Calculated properties

[HSE] Mg2La3Au3Sn (Amm2), (0 1 0)-oriented surface, 13.1 Å slab: WF = 3.00 eV
[r²SCAN+rVV10] PdNiSn4 (P2_1/c), (0 1 0)-oriented surface, 10.4 Å slab (remark: doubtful: the cells may differ in a second way, such as a distortion that only some of them made, so their differences needn't come from the stated change): WF = 4.39 eV
[mBEEF] ZrIr4Sn6, (001) slab, ~10 Å thick, indexed on the ordered crystal's axes, outermost Sn replaced by Pb: WF = 4.35 eV
[GGA-PBEsol] TaWC2, (11-20) slab, film thickness ~7 Å: WF = 4.42 eV
[r²SCAN] SrPt2CuSi2 (P-3m1), (10-10) surface, 10.8 Å film: WF = 4.51 eV
[HSEsol] Ce2Pd2Pb (P4/mbm), (1 0 0)-oriented surface, 3.9 Å slab: WF = 3.42 eV
[GGA-PBEsol] CaPtSn (P-62m), (10-10) surface, 6.4 Å film: WF = 2.80 eV
[GGA-PBEsol] Mg5Pd6Sn (P2/m), (0 0 1)-oriented surface, 19.9 Å slab: WF = 4.20 eV
[AM05] CaMgGa3 (I-4m2), (100) surface, 8.5 Å film: WF = 3.24 eV
[HSE] Ba2AuO4 (I4/mmm), (0 0 1)-oriented surface, 19.3 Å slab (remark: doubtful): WF = 3.12 eV
[LDA+SOC] Ti5Ge (Cmmm), (0 1 0)-oriented surface, 19.1 Å slab: WF = 4.76 eV
[GGA-PBEsol] Sc4PtAu2Zn (R-3m), (11-20)-oriented surface, 7.0 Å slab: WF = 3.70 eV
[r²SCAN] TiRuPtAl (P4mm), (1 1 0)-oriented surface, 6.6 Å slab: WF = 4.75 eV
[GGA-PBEsol] ScNbP (Pnma), (0 1 0)-oriented surface, 5.3 Å slab: WF = 3.61 eV
[GGA-PBEsol] L12 PdCu3, (3 1 1)-oriented surface, 5.5 Å slab: WF = 4.70 eV
[r²SCAN] CuSn2 (Pnma), (1 0 0)-oriented surface, 10.7 Å slab: WF = 4.40 eV
[HSE] SrPd2InSi (P4/nmm), (1 0 0)-oriented surface, 4.3 Å slab (remark: doubtful): WF = 3.28 eV
[GGA-PBEsol] LaYGa2Al2 (P-3m1), (11-20) surface, 6.4 Å film: WF = 4.01 eV
[HSE] V2Pd2C (R-3m), (10-11)-oriented surface, 4.9 Å slab: WF = 4.24 eV
[r²SCAN+D3(BJ)] Ru2Si (Pnma), (0 1 0)-oriented surface, 8.0 Å slab: WF = 4.78 eV
[GGA-PBEsol] indium metal (P6_3/m), (0001)-oriented surface, 9.8 Å slab: WF = 4.04 eV [expt.: In (I4/mmm): work function = 4 eV]
[HSE] RhIn4 (P4/mmm), (0 0 1)-oriented surface, 6.0 Å slab: WF = 4.19 eV
[GGA-PBEsol] Y4InSe3 (I4/mmm), (100) surface, 11.6 Å film: WF = 3.38 eV
[vdW-DF2] Rh2Co4Pt (R3m), (11-20)-oriented surface, 6.5 Å slab: WF = 5.01 eV
[GGA-PBEsol] Ta8Au (I4/mmm), (110) surface, 6.8 Å film: WF = 4.81 eV
[HSE] Mg2Pd3As2 (C2/m), (1 0 0)-oriented surface, 9.5 Å slab: WF = 4.64 eV
[optB86b-vdW] Cr2FeAl (F-43m), (1 1 0)-oriented surface, 8.0 Å slab (remark: doubtful): WF = 4.90 eV
[GGA-PBEsol] Y6Rh5Pd (Cmmm), (0 1 0)-oriented surface, 21.5 Å slab: WF = 3.55 eV
[GGA-PBEsol] Ta3Mo (Pmma), (1 0 0)-oriented surface, 6.9 Å slab: WF = 4.82 eV
[BEEF-vdW] Zr6C3O2 (C2/m), (1 1 0)-oriented surface, 9.4 Å slab: WF = 3.52 eV
[rev-vdW-DF2] ordered Hf0.8Ti0.2C (I4/m), (1 0 0)-oriented surface, 14.4 Å slab: WF = 4.00 eV
[HSE] Sc5GeS5, (100) film, about 11 Å thick (on the ordered crystal's own axes): WF = 3.45 eV